First-principles data

With r²SCAN+D3(BJ), we obtain for monoclinic As$_2$Se$_3$ in P2$_1$/c, no. 14 (-1% uniaxial deformation along [001]) a largest As–ligand distance in the first coordination shell of 2.443 Å and an average transverse strain of 0.367 %. Calculations on Hf$_2$Si$_2$SeS in P4mm, no. 99 with r²SCAN+SOC yield an E$_{form}$ of -1.2 eV atom⁻¹.